First-principles data

CaThRh₄ in F-43m by r2SCAN => ⟨q_Bader⟩(Ca) 1.31 e, ⟨q_Bader⟩(Th) 1.65 e, ⟨q_Bader⟩(Rh) -0.74 e
YRhIrGe₂ in I-4m2 by r2SCAN => Drude plasma energy ħΩ_p 4.25 eV, rms Fermi velocity ⟨v_F²⟩^(1/2) 5.47 ×10⁵ m/s, interconnect figure of merit ρλ 17.2 ×10⁻¹⁶ Ω m², minimum plasma frequency 3.52 eV, plasma frequency along the direction where it is highest 5.42 eV, resistivity–mean free path product along the best axis 11.5 ×10⁻¹⁶ Ω m²